Crystal, Symmetry, Case, Method, Remark, Result
adsorbate-free rutile SnO₂(110), -, "band of the antisymmetric Sn-O stretch of O bonded to Hf and three Sn (the lower in wavenumber of 2 such; one mode per cell) at the reacting site after the step HfCl4 → HfCl3* + Cl*, 1.3 nm² surface cell", PBEsol, "not checked against measurements; the product may have lower forms; less sure, as it couples to atoms that were held", "infrared intensity (per cell, field normal to the surface) 0.0 km/mol"
α-quartz SiO2, P3221, "S on O's site next to Zr on Si's site, in its lowest form at each charge", HSE06, the supercell may bias an open shell's anisotropy; not checked against measurements, "slope of the formation energy with tensile biaxial strain in the (001) plane (charge +1, Fermi level at the valence band top) -87 meV/%; slope of the formation energy with tensile strain under uniaxial stress along [100] (charge +1, Fermi level at the valence band top, minimum over orientations) -88 meV/%; slope of the formation energy with tensile strain under uniaxial stress along [100] (charge +1, Fermi level at the valence band top, maximum over orientations) 43 meV/%"
rock-salt GaN co-doped with 4.17 at.% Ca and 4.17 at.% Ge (cation basis), -, "0 GPa, Ga₄₄Ca₂Ge₂N₄₈ quasirandom supercell, single configuration", LDA, not checked against measurements, lattice constant a 4.210 Å
Si–Si bond scission by HF₂⁻ in water for the silicon model cluster Si(SiH₃)F₂–SiH₃, -, "1 further explicit water, etchant at 1 mol/L, associative path", ωB97M-V/SMD//B3LYP-D4, this method missed its lab check; with so few waters the barrier may be far off, gas-phase electronic part of the Gibbs energy barrier at 25 °C 54.1 kJ/mol; continuum solvation part of the Gibbs energy barrier at 25 °C 5.8 kJ/mol; zero-point part of the Gibbs energy barrier at 25 °C -7.1 kJ/mol; thermal enthalpy part of the Gibbs energy barrier at 25 °C -1.0 kJ/mol; entropic (-TΔS) part of the Gibbs energy barrier at 25 °C 2.2 kJ/mol
Pbca-Hf₀.₅Zr₀.₅O₂ (antipolar orthorhombic polymorph), -, "film constrained in plane to the (101) net of the polar phase, biaxially strained by -3%, own lowest-energy orientation, alloy modeled by one Hf₁₆Zr₁₆O₆₄ SQS", r²SCAN+rVV10, not checked against measurements, shortest edge of the pseudocubic cell 4.889 Å; middle edge of the pseudocubic cell 5.048 Å; longest edge of the pseudocubic cell 5.234 Å
diffusion of the pair of substitutional Cl and a vacancy on Al sites along the Σ5 (310)[001] symmetric tilt grain boundary in CsCl-type RhAl, -, -, PBEsol, not checked against measurements, "migration barrier (along [001]) 1.73 eV; migration barrier (along [1-30]) 4.80 eV; migration barrier in the easiest direction minus the bulk's -0.42 eV; migration barrier in the easiest direction minus the bulk's, plus the segregation energy -2.90 eV"
polar Pca2_1 Hf₀.₅Zr₀.₅O₂(001) slab between the (110) faces of two tungsten electrodes shorted together, -, "8 cation planes thick, ordered alloy, bcc W strained to fit the film, abrupt single-domain model, polarization counted from cubic fluorite, with Sr in place of all the outermost cations and 1 O removed for each outermost cation at its top interface, polarized toward the top interface", PBEsol with a finer k-mesh on r²SCAN+rVV10 geometries, the same calculation in HSE06 missed its lab check; the film became distorted at an interface, electron barrier (interface that the polarization points away from) 1.62 eV; electron barrier (interface that the polarization points toward) 2.28 eV; hole barrier (interface that the polarization points away from) 2.46 eV; hole barrier (interface that the polarization points toward) 1.80 eV
Sc-O bond breaking by F⁻(aq) in Sc₂O₃ modeled as a Sc(OH)₂(H₂O)-OSc(OH)₂(H₂O) cluster, -, "extra explicit waters: 3, etchant: 1 M, path: new group binds to the metal first", r²SCAN-D4/SMD//B3LYP-D4, "this method missed its lab check; includes the metal's uptake of water; the metal may hold too few waters; forms with a further bridge, which can be much lower, were left out", "Gibbs energy of the reactant complex relative to the separated reactants (25 °C) -56.8 kJ/mol; Gibbs energy of the first transition state relative to the separated reactants (Sc-F forms, 25 °C) -33.4 kJ/mol; Gibbs energy of the second transition state relative to the separated reactants (Sc-O breaks and H transfer, 25 °C) -56.9 kJ/mol; Gibbs energy of the product complex relative to the separated reactants (25 °C) -58.5 kJ/mol"